1. Ta2CrZn [P4/mmm]: RPA@r2SCAN formation energy from the elements 0.02 eV/atom
2. Co₂PtPd [P4/mmm, no. 123], FM spin arrangement: DFT (LDA) calculated VBM–CBM gap 0.00 eV
3. BaPdAuGa [R3m, no. 160]: DFT-PBEsol formation energy from the elements -0.62 eV/atom
4. C₂₂H₁₄N₂ [P2₁/c, no. 14], pressurized to 3 GPa: DFT (LDA) calculated direct band gap 1.825 eV
5. In₃GaAl₂Sb₅P [Cm, no. 8], keeping the In₃GaAl₂As₅P lattice: DFT-PBEsol (remark: doubtful: this method may have relaxed the cell to another structure than the given one) conduction-band effective mass 0.26 m_0
6. HfRh₄In₂Si [P4/mmm, no. 123]: DFT-HSE06 formation energy from the elements -0.80 eV/atom
7. In₂Al₄Sb₃As₃ [P3m1, no. 156]: DFT-PBEsol V/N 27.6 Å³ per atom
8. B2Se3 [P3121]: r2SCAN+rVV10 hole effective mass (harmonic mean over directions) 1.650 m_0